Task: estimate the rev-vdW-DF2 result for substitutional S on one Al site 5.8 Å below the Al-terminated RuAl(100) surface.
Answer: height of S above the clean surface's top atoms -5.79 Å, displacement of S from the lattice site 0.00 Å, distance from S to the nearest Ru 2.48 Å, distance from S to the nearest Al 2.99 Å, Bader charge of S -0.49 e and largest displacement of a host atom 0.11 Å

Q: What does rev-vdW-DF2 give for substitutional S on one Al site 1.1 Å below the Al-terminated Al3Ti(110) surface?
A: The height of S above the clean surface's top atoms is -0.98 Å, the displacement of S from the lattice site is 0.12 Å, the distance from S to the nearest Ti is 2.53 Å, the distance from S to the nearest Al is 2.82 Å, the Bader charge of S is -1.33 e and the largest displacement of a host atom is 0.21 Å.

Q: What does rev-vdW-DF2 give for Si-terminated CoSi2(111) with subsurface interstitial S (2.0 S atoms/nm², most stable site 2.58 to 5.16 Å deep) (remark: metastable, as a structure with a displaced host atom lies over 1 eV lower)?
A: The height of S above the clean surface's top atoms is -5.19 Å, the distance from S to the nearest Si is 2.08 Å, the distance from S to the nearest Co is 2.10 Å and the Bader charge of S is -1.23 e.

Q: What does rev-vdW-DF2 give for S substituting for one Al atom at a depth of 5.5 Å in Al-terminated γ-TiAl(110) (indices of the four-atom cell)?
A: The height of S above the clean surface's top atoms is -5.55 Å, the displacement of S from the lattice site is 0.02 Å, the distance from S to the nearest Ti is 2.74 Å, the distance from S to the nearest Al is 2.80 Å, the Bader charge of S is -1.44 e and the largest displacement of a host atom is 0.10 Å.

Task: estimate the rev-vdW-DF2 result for the transition state for diffusion of S into the Si-terminated tetragonal MoSi2(112) surface (1.2 S atoms/nm², between its most stable site on the surface and that up to 2.15 Å deep) (remark: the saddle leads to a state with a displaced host atom).
Answer: height of S above the clean surface's top atoms -1.80 Å, distance from S to the nearest Si 2.22 Å, distance from S to the nearest Mo 2.26 Å and Bader charge of S -1.31 e

Task: estimate the rev-vdW-DF2 result for S in place of one Ir atom 4.4 Å below the Ir(111) surface.
Answer: height of S above the clean surface's top atoms -4.45 Å, displacement of S from the lattice site 0.56 Å, distance from S to the nearest Ir 2.32 Å, Bader charge of S -0.13 e and largest displacement of a host atom 0.07 Å

Task: estimate the rev-vdW-DF2 result for S in place of one Ir atom 4.4 Å below the Al/Ir-terminated IrAl(110) surface.
Answer: height of S above the clean surface's top atoms -3.87 Å, displacement of S from the lattice site 0.56 Å, distance from S to the nearest Al 2.39 Å, distance from S to the nearest Ir 2.60 Å, Bader charge of S -1.13 e and largest displacement of a host atom 0.21 Å

Q: What does rev-vdW-DF2 give for S substituting for one Ru atom at a depth of 4.2 Å in Ru(0001)?
A: The height of S above the clean surface's top atoms is -4.63 Å, the displacement of S from the lattice site is 0.44 Å, the distance from S to the nearest Ru is 2.35 Å, the Bader charge of S is -0.46 e and the largest displacement of a host atom is 0.07 Å.

Q: What does rev-vdW-DF2 give for S substituting for one Ta atom at a depth of 1.3 Å in Al-terminated Al3Ta(110) (S relaxes off the site) (remark: metastable, as the impurity lies over 1 eV lower away from the site)?
A: The height of S above the clean surface's top atoms is -0.83 Å, the displacement of S from the lattice site is 1.09 Å, the distance from S to the nearest Al is 2.51 Å, the Bader charge of S is -1.69 e and the largest displacement of a host atom is 0.75 Å.

Task: estimate the rev-vdW-DF2 result for S substituting for one Ir atom at a depth of 0.8 Å in Si-terminated IrSi(011) (axes b < a < c, S relaxes off the site).
Answer: height of S above the clean surface's top atoms 0.98 Å, displacement of S from the lattice site 2.03 Å, distance from S to the nearest Si 2.22 Å, distance from S to the nearest Ir 2.37 Å, Bader charge of S -0.75 e and largest displacement of a host atom 0.27 Å

Task: estimate the rev-vdW-DF2 result for the NiSi(111) slab with one S atom substituted at the Si site 0.3 Å below its Ni/Si-terminated surface (axes b < a < c).
Answer: height of S above the clean surface's top atoms -0.12 Å, displacement of S from the lattice site 0.21 Å, distance from S to the nearest Ni 2.16 Å, Bader charge of S -0.54 e and largest displacement of a host atom 0.17 Å

Task: estimate the rev-vdW-DF2 result for substitutional S at a top-layer Si site of the Si-terminated NbSi2(10-12) surface.
Answer: height of S above the clean surface's top atoms 0.06 Å, displacement of S from the lattice site 0.16 Å, distance from S to the nearest Nb 2.54 Å, distance from S to the nearest Si 2.64 Å, Bader charge of S -0.91 e and largest displacement of a host atom 0.12 Å

Task: estimate the rev-vdW-DF2 result for S substituting for one Mo atom at a depth of 1.4 Å in Mo(100) (S relaxes off the site) (remark: metastable, as a structure with a displaced host atom lies over 1 eV lower).
Answer: height of S above the clean surface's top atoms -0.91 Å, displacement of S from the lattice site 0.80 Å, distance from S to the nearest Mo 2.37 Å, Bader charge of S -0.98 e and largest displacement of a host atom 0.48 Å

Q: What does rev-vdW-DF2 give for substitutional S at a top-layer Si site of the Si-terminated Mo3Si(110) surface?
A: The height of S above the clean surface's top atoms is -0.03 Å, the displacement of S from the lattice site is 0.10 Å, the distance from S to the nearest Mo is 2.46 Å, the Bader charge of S is -0.91 e and the largest displacement of a host atom is 0.16 Å.

Task: estimate the rev-vdW-DF2 result for the Al3Sc(111) slab with one S atom substituted at the Sc site 4.9 Å below its Al/Sc-terminated surface (S relaxes off the site).
Answer: height of S above the clean surface's top atoms -4.12 Å, displacement of S from the lattice site 1.23 Å, distance from S to the nearest Al 2.37 Å, distance from S to the nearest Sc 2.75 Å, Bader charge of S -1.90 e and largest displacement of a host atom 0.27 Å

Task: estimate the rev-vdW-DF2 result for S substituting for one Ta atom at a depth of 2.2 Å in Ta(110).
Answer: height of S above the clean surface's top atoms -2.98 Å, displacement of S from the lattice site 0.73 Å, distance from S to the nearest Ta 2.39 Å, Bader charge of S -1.26 e and largest displacement of a host atom 1.09 Å